DFT results

HSE06 hybrid DFT run on C (space group Fd-3m), S on C's site, charge -1, spin 1/2, about C2v symmetry, nucleus: C with 3 C at 1.44 to 1.54 Å and 1 S at 1.71 Å, 1.71 Å from the atom with the most spin, mean of 2 alike (remark: probably depends on the cell's size) finished: principal ¹³C hyperfine value (smallest in size) = 3.74 MHz, principal ¹³C hyperfine value (middle in size) = 6.58 MHz, principal ¹³C hyperfine value (largest in size) = 9.80 MHz, core-polarization part of the isotropic ¹³C hyperfine coupling = -1.26 MHz